cubic BN (F-43m) with Sn on 6.25% of the B sites (5.3×10²¹ cm⁻³), periodic array of neutral dopants, at the undoped r2SCAN lattice, no spin-orbit coupling
functional: LAK on r2SCAN geometries
remark: not checked against measurements
shift of the valence band maximum on doping, referenced to the host atomic cores: 0.000 eV
unfolded spectral weight of the valence band maximum: 84 %
tin character of the valence band edge: 5.1 %
EC(doped) − EC(undoped) with the host cores aligned: -0.470 eV
retained spectral weight at the conduction band minimum (CBM): 93 %
atom-projected weight of Sn at the conduction band edge EC: 21 %

α-phase Ga2O3 (R-3c) where Ta occupies 1.56% of the Ga sites, dopant density 6.5 × 10²⁰ cm⁻³, periodic neutral doping, host r2SCAN lattice, site symmetry 1, without spin-orbit coupling
functional: r²SCAN
remark: not checked against measurements; another form is close in energy, and other methods may prefer it
shift of the valence band maximum on doping, referenced to the host atomic cores: -0.029 eV
unfolded spectral weight of the valence band maximum: 97 %
tantalum character of the valence band edge: 0.0 %
minority-spin VBM minus majority-spin VBM: 0.002 eV
EC(doped) − EC(undoped) with the host cores aligned: 0.015 eV
retained spectral weight at the conduction band minimum (CBM): 99 %

Re-doped InGaZnO4 (R3m, 11.1% of Zn sites substituted, 1.4×10²¹ cm⁻³), structure with Ga and Zn occupying different layers, periodically repeated neutral dopant, undoped r2SCAN lattice parameters, site symmetry 1, scalar-relativistic
functional: r²SCAN
remark: not checked against measurements; another form is close in energy, and other methods may prefer it
shift of the valence band maximum on doping, referenced to the host atomic cores: -0.136 eV
unfolded spectral weight of the valence band maximum: 68 %
rhenium character of the valence band edge: 0.9 %
minority-spin VBM minus majority-spin VBM: 0.048 eV

Y-doped InGaZnO4 (R3m, 11.1% of Zn sites substituted, 1.4×10²¹ cm⁻³), crystalline, separate Ga and Zn layers, periodic dopants (q = 0), undoped r2SCAN cell, w/o SOC
functional: TASK on r2SCAN geometries
remark: not checked against measurements
shift of the valence band maximum on doping, referenced to the host atomic cores: -0.189 eV
unfolded spectral weight of the valence band maximum: 80 %
yttrium character of the valence band edge: 0.6 %
EC(doped) − EC(undoped) with the host cores aligned: -0.028 eV
retained spectral weight at the conduction band minimum (CBM): 97 %
atom-projected weight of Y at the conduction band edge EC: 1.1 %

GaP (F-43m) with Ge on 6.25% of the P sites (1.5×10²¹ cm⁻³), periodic array of neutral dopants, at the undoped r2SCAN lattice, no spin-orbit coupling
functional: HSE06 on r2SCAN geometries
remark: not checked against measurements
shift of the valence band maximum on doping, referenced to the host atomic cores: 0.336 eV
unfolded spectral weight of the valence band maximum: 85 %
germanium character of the valence band edge: 12 %
EC(doped) − EC(undoped) with the host cores aligned: 0.068 eV
retained spectral weight at the conduction band minimum (CBM): 99 %
atom-projected weight of Ge at the conduction band edge EC: 1.5 %

CdS:Al (wurtzite, P6₃mc) with Al replacing 1.39% of the Cd atoms (2.8×10²⁰ cm⁻³), without spin-orbit coupling, r2SCAN+rVV10 cell size and shape kept as before doping, periodically spaced neutral dopants
functional: LAK on r2SCAN geometries
remark: not checked against measurements
shift of the valence band maximum on doping, referenced to the host atomic cores: -0.027 eV
unfolded spectral weight of the valence band maximum: 97 %
aluminum character of the valence band edge: 0.0 %
EC(doped) − EC(undoped) with the host cores aligned: -0.030 eV
retained spectral weight at the conduction band minimum (CBM): 99 %
atom-projected weight of Al at the conduction band edge EC: 0.6 %

P-substituted InSb (F-43m, 3.12% P occupancy on the Sb site, 4.5×10²⁰ cm⁻³), without spin-orbit coupling, r2SCAN+rVV10 cell size and shape kept as before doping, periodically spaced neutral dopants
functional: TASK on r2SCAN geometries
remark: not checked against measurements
shift of the valence band maximum on doping, referenced to the host atomic cores: -0.027 eV
unfolded spectral weight of the valence band maximum: 98 %
phosphorus character of the valence band edge: 1.1 %
EC(doped) − EC(undoped) with the host cores aligned: -0.085 eV
retained spectral weight at the conduction band minimum (CBM): 97 %
atom-projected weight of P at the conduction band edge EC: 2.2 %

Sn-substituted AlP (F-43m, Al-site dopant fraction 6.25%, dopant concentration 1.5×10²¹ cm⁻³), non-SOC calculation, ordered array of neutral impurities, host at its undoped r2SCAN lattice constants
functional: TASK on r2SCAN geometries
remark: not checked against measurements
shift of the valence band maximum on doping, referenced to the host atomic cores: -0.069 eV
unfolded spectral weight of the valence band maximum: 99 %
tin character of the valence band edge: 1.7 %
EC(doped) − EC(undoped) with the host cores aligned: -0.141 eV
retained spectral weight at the conduction band minimum (CBM): 99 %
atom-projected weight of Sn at the conduction band edge EC: 8.5 %

3C-SiC:Se (F-43m, 1.56% of C sites, [Se] = 7.6×10²⁰ cm⁻³), non-SOC calculation, ordered array of neutral impurities, host at its undoped r2SCAN lattice constants
functional: HSE06 on r2SCAN geometries
remark: not checked against measurements
shift of the valence band maximum on doping, referenced to the host atomic cores: -0.039 eV
unfolded spectral weight of the valence band maximum: 99 %
selenium character of the valence band edge: 1.1 %
EC(doped) − EC(undoped) with the host cores aligned: -0.162 eV
retained spectral weight at the conduction band minimum (CBM): 98 %
atom-projected weight of Se at the conduction band edge EC: 1.7 %

S-substituted GaSb (F-43m, 3.12% S occupancy on the Sb site, 5.5×10²⁰ cm⁻³), without spin-orbit coupling, r2SCAN+rVV10 cell size and shape kept as before doping, periodically spaced neutral dopants
functional: LAK on r2SCAN geometries
remark: not checked against measurements
shift of the valence band maximum on doping, referenced to the host atomic cores: -0.083 eV
unfolded spectral weight of the valence band maximum: 95 %
sulfur character of the valence band edge: 1.0 %
EC(doped) − EC(undoped) with the host cores aligned: -0.178 eV
retained spectral weight at the conduction band minimum (CBM): 94 %
atom-projected weight of S at the conduction band edge EC: 2.3 %

Mg-substituted AlAs (F-43m, 3.12% Mg occupancy on the Al site, 6.8×10²⁰ cm⁻³), non-SOC calculation, ordered array of neutral impurities, host at its undoped r2SCAN lattice constants
functional: LAK on r2SCAN geometries
remark: not checked against measurements
shift of the valence band maximum on doping, referenced to the host atomic cores: 0.081 eV
unfolded spectral weight of the valence band maximum: 93 %
magnesium character of the valence band edge: 0.8 %
EC(doped) − EC(undoped) with the host cores aligned: 0.049 eV
retained spectral weight at the conduction band minimum (CBM): 99 %
atom-projected weight of Mg at the conduction band edge EC: 0.4 %

AlN (hexagonal, P63mc) with 6.25% Ge occupancy on the Al site (3.0×10²¹ cm⁻³), non-SOC calculation, ordered array of neutral impurities, host at its undoped r2SCAN lattice constants
functional: TASK on r2SCAN geometries
remark: not checked against measurements; its carriers are neither clearly free nor bound
shift of the valence band maximum on doping, referenced to the host atomic cores: -0.058 eV
unfolded spectral weight of the valence band maximum: 98 %
germanium character of the valence band edge: 0.9 %
minority-spin VBM minus majority-spin VBM: 0.041 eV

AlN (P63mc) with Se on 1.39% of the N sites (6.7×10²⁰ cm⁻³), periodic array of neutral dopants, at the undoped r2SCAN lattice, site symmetry m, no spin-orbit coupling
functional: LAK on r2SCAN geometries
remark: not checked against measurements
shift of the valence band maximum on doping, referenced to the host atomic cores: 0.023 eV
unfolded spectral weight of the valence band maximum: 79 %
selenium character of the valence band edge: 6.7 %
minority-spin VBM minus majority-spin VBM: 0.009 eV
EC(doped) − EC(undoped) with the host cores aligned: 0.012 eV
retained spectral weight at the conduction band minimum (CBM): 86 %

InN (P63mc) with O on 2.78% of the N sites (8.9×10²⁰ cm⁻³), periodic array of neutral dopants, at the undoped r2SCAN lattice, no spin-orbit coupling
functional: HSE06 on r2SCAN geometries
remark: not checked against measurements
shift of the valence band maximum on doping, referenced to the host atomic cores: -0.046 eV
unfolded spectral weight of the valence band maximum: 95 %
oxygen character of the valence band edge: 0.4 %
EC(doped) − EC(undoped) with the host cores aligned: -0.175 eV
retained spectral weight at the conduction band minimum (CBM): 99 %
atom-projected weight of O at the conduction band edge EC: 1.1 %

InAlP2 (P-4m2) doped with zinc to 6.8×10²⁰ cm⁻³ (6.25% of the aluminum sites), ordered-alloy model without spin-orbit coupling, periodic arrangement of neutral dopant atoms, undoped bulk r2SCAN cell dimensions
functional: r²SCAN
remark: not checked against measurements
shift of the valence band maximum on doping, referenced to the host atomic cores: 0.080 eV
unfolded spectral weight of the valence band maximum: 97 %
zinc character of the valence band edge: 1.5 %
EC(doped) − EC(undoped) with the host cores aligned: 0.066 eV
retained spectral weight at the conduction band minimum (CBM): 99 %
atom-projected weight of Zn at the conduction band edge EC: 0.9 %

cubic SrTiO3 (Pm-3m) containing 2.1×10²¹ cm⁻³ substitutional Hf on Ti sites (12.5% site fraction), non-SOC calculation, ordered array of neutral impurities, host at its undoped r2SCAN lattice constants
functional: r²SCAN
remark: not checked against measurements; forms that distort the whole host were lower
shift of the valence band maximum on doping, referenced to the host atomic cores: -0.049 eV
unfolded spectral weight of the valence band maximum: 100 %
hafnium character of the valence band edge: 0.0 %
EC(doped) − EC(undoped) with the host cores aligned: 0.053 eV
retained spectral weight at the conduction band minimum (CBM): 72 %
atom-projected weight of Hf at the conduction band edge EC: 0.5 %

Si3Ge (P-4m2) doped with tin to 1.9×10²⁰ cm⁻³ (0.521% of the silicon sites), long-range-ordered alloy, q = 0 dopant with periodic images, nearest neighbors 2 Si and 2 Ge, r2SCAN lattice of the undoped host, site point group mm2, no SOC
functional: r²SCAN
remark: not checked against measurements; another form is close in energy, and other methods may prefer it
shift of the valence band maximum on doping, referenced to the host atomic cores: 0.008 eV
unfolded spectral weight of the valence band maximum: 99 %
tin character of the valence band edge: 1.0 %
EC(doped) − EC(undoped) with the host cores aligned: 0.000 eV
retained spectral weight at the conduction band minimum (CBM): 100 %
atom-projected weight of Sn at the conduction band edge EC: 0.4 %

Zn2SnO4 (P4122) with F at 1.56% of the O positions and a dopant density of 7.7×10^20 cm^-3, neutral dopants in a periodic supercell, site with 3 Zn and 1 Sn neighbours, lattice fixed at the undoped host's r2SCAN values, site symmetry 1, without spin-orbit coupling
functional: TASK on r2SCAN geometries
remark: not checked against measurements; another form is close in energy, and other methods may prefer it
shift of the valence band maximum on doping, referenced to the host atomic cores: -0.020 eV
unfolded spectral weight of the valence band maximum: 95 %
fluorine character of the valence band edge: 0.0 %
EC(doped) − EC(undoped) with the host cores aligned: -0.087 eV
retained spectral weight at the conduction band minimum (CBM): 99 %
atom-projected weight of F at the conduction band edge EC: 0.5 %

3C-SiC (F-43m) with V on 1.56% of the Si sites (7.6×10²⁰ cm⁻³), periodic array of neutral dopants, at the undoped r2SCAN lattice, site symmetry -42m, no spin-orbit coupling
functional: LAK on r2SCAN geometries
remark: not checked against measurements; another form is close in energy, and other methods may prefer it
shift of the valence band maximum on doping, referenced to the host atomic cores: -0.049 eV
unfolded spectral weight of the valence band maximum: 96 %
vanadium character of the valence band edge: 1.0 %
minority-spin VBM minus majority-spin VBM: 0.003 eV
EC(doped) − EC(undoped) with the host cores aligned: -0.018 eV
retained spectral weight at the conduction band minimum (CBM): 93 %

3C-SiC (F-43m) with S on 6.25% of the Si sites (3.0×10²¹ cm⁻³), periodic array of neutral dopants, at the undoped r2SCAN lattice, site symmetry 3m, no spin-orbit coupling
functional: TASK on r2SCAN geometries
remark: not checked against measurements; another form is close in energy, and other methods may prefer it
shift of the valence band maximum on doping, referenced to the host atomic cores: -0.088 eV
unfolded spectral weight of the valence band maximum: 82 %
sulfur character of the valence band edge: 3.5 %

HfS2 (P-3m1) with P on 1.04% of the S sites (3.1×10²⁰ cm⁻³), layered bulk, periodic dopants (q = 0), undoped r2SCAN+rVV10 cell, w/o SOC
functional: TASK on r2SCAN+rVV10 geometries
remark: not checked against measurements
shift of the valence band maximum on doping, referenced to the host atomic cores: 0.024 eV
unfolded spectral weight of the valence band maximum: 59 %
phosphorus character of the valence band edge: 7.0 %
minority-spin VBM minus majority-spin VBM: -0.042 eV
EC(doped) − EC(undoped) with the host cores aligned: 0.009 eV
retained spectral weight at the conduction band minimum (CBM): 100 %

4H-SiC (P63mc) with Te on 0.781% of the C sites (3.8×10²⁰ cm⁻³), periodic array of neutral dopants, site beside 4 Si (hexagonal), at the undoped r2SCAN lattice, site symmetry m, no spin-orbit coupling
functional: r²SCAN
remark: not checked against measurements; another form is close in energy, and other methods may prefer it
shift of the valence band maximum on doping, referenced to the host atomic cores: 0.023 eV
unfolded spectral weight of the valence band maximum: 95 %
tellurium character of the valence band edge: 7.6 %
EC(doped) − EC(undoped) with the host cores aligned: -0.025 eV
retained spectral weight at the conduction band minimum (CBM): 81 %
atom-projected weight of Te at the conduction band edge EC: 1.5 %

heavily oxygen-doped 3C-SiC (F-43m, doping concentration 3.0×10²¹ cm⁻³, 6.25% Si-site substitution), periodic doping, neutral dopants in a C2v configuration, cell held at the pristine r2SCAN size and shape, no spin-orbit interaction
functional: r²SCAN
remark: not checked against measurements
shift of the valence band maximum on doping, referenced to the host atomic cores: -0.006 eV
unfolded spectral weight of the valence band maximum: 74 %
oxygen character of the valence band edge: 4.5 %
minority-spin VBM minus majority-spin VBM: 0.025 eV
EC(doped) − EC(undoped) with the host cores aligned: 0.404 eV
retained spectral weight at the conduction band minimum (CBM): 82 %

Cl-substituted InP (F-43m, 3.12% Cl occupancy on the P site, 6.1×10²⁰ cm⁻³), periodic array of neutral dopants, at the undoped r2SCAN+rVV10 lattice, site symmetry m, no spin-orbit coupling
functional: HSE06 on r2SCAN geometries
remark: not checked against measurements; the host is distorted throughout the cell
shift of the valence band maximum on doping, referenced to the host atomic cores: -0.028 eV
unfolded spectral weight of the valence band maximum: 82 %
chlorine character of the valence band edge: 1.4 %
EC(doped) − EC(undoped) with the host cores aligned: 0.106 eV
retained spectral weight at the conduction band minimum (CBM): 78 %
atom-projected weight of Cl at the conduction band edge EC: 0.2 %